Simulation summary

Within r2SCAN+rVV10, Ba3Al2P4 in Pnma is found to have a formation energy of -1.19 eV per atom.
Zn2OS in I-42d was studied in r2SCAN, where its formation energy equals -1.24 eV per atom.
Within r2SCAN+rVV10, Ag1 Cd1 In1 S3 in C2221 is found to have a formation energy of -0.63 eV per atom.
As1 Sc1 Te1 in Pnma was studied in r2SCAN+D4, where its formation energy equals -1.13 eV per atom.
ordered AgGaTe0.5Se1.5 in C2 was studied in HSE06+D3, where its formation energy equals -0.47 eV per atom.
CuPS in Pnma was studied in HSE06, where its formation energy equals -0.31 eV per atom.
Within r2SCAN+U, O10 P3 V2 in P21/m is found to have a formation energy of -2.49 eV per atom.
ordered K0.5Li0.5BiS2 in Cmcm was studied in r2SCAN+rVV10, where its formation energy equals -0.90 eV per atom.